mBEEF run on B2 PdAl in Pm-3m, Ge substituting for Al, 1 in 16 finished: average DOS within approximately ±0.4 eV of the Fermi level = 0.320 states/eV per atom
HSE06 run on Ti2CoNiSi2 in Pmc21, no. 26, neutral vacancy on the Ni sublattice (VNi), 24-atom host supercell (remark: doubtful: the average over energy may be far from the value at the Fermi level itself, and can even change the other way) finished: average DOS within approximately ±0.4 eV of the Fermi level = 0.463 states/eV per atom
LDA run on Y3Zn2Al3 in Cmcm, no. 63 finished: average DOS within approximately ±0.4 eV of the Fermi level = 0.714 states/eV per atom
PBEsol run on YbCuAs2 in P4/nmm, Si substituting for As (8-fold site), 1 in 16 finished: average DOS within approximately ±0.4 eV of the Fermi level = 2.088 states/eV per atom
rVV10 run on BiGaSnTe in R3m, no. 160, neutral Bi-on-Ga antisite (BiGa), 28-atom host supercell finished: average DOS within approximately ±0.4 eV of the Fermi level = 0.170 states/eV per atom
optPBE-vdW run on Pt2B in P63/mmc, no. 194, Pt-site Sb (SbPt), on 1 of 16 sublattice sites finished: average DOS within approximately ±0.4 eV of the Fermi level = 0.388 states/eV per atom
PBEsol run on W2MoGe3Si3 in Fmm2, no. 42, Si-site Al (AlSi) (next to 1 Ge, 4 Mo, 4 Si and 1 W), on 1 of 12 sublattice sites (remark: doubtful: it relaxed to a cell whose proportions differ from the given one's by over 8%) finished: average DOS within approximately ±0.4 eV of the Fermi level = 0.224 states/eV per atom
PBEsol run on MgZr3 in P4/mmm, no. 123 finished: average DOS within approximately ±0.4 eV of the Fermi level = 1.018 states/eV per atom
OFR2 run on WRhPtNi in I-4m2, no. 119 finished: average DOS within approximately ±0.4 eV of the Fermi level = 0.742 states/eV per atom
r²SCAN run on Y2PtCu4Ga3 in P-4m2, no. 115, Y-site La (LaY), on 1 of 8 sublattice sites finished: average DOS within approximately ±0.4 eV of the Fermi level = 0.493 states/eV per atom
rev-vdW-DF2 run on PtPd3Bi8 in R-3, no. 148, neutral interstitial Bi (Bi_i), 24-atom host supercell (remark: doubtful: the cells may differ in a second way, such as a distortion that only some of them made, so their differences needn't come from the stated change) finished: average DOS within approximately ±0.4 eV of the Fermi level = 0.475 states/eV per atom
vdW-DF2 run on V2MoFe in Fm-3m, no. 225 finished: average DOS within approximately ±0.4 eV of the Fermi level = 0.846 states/eV per atom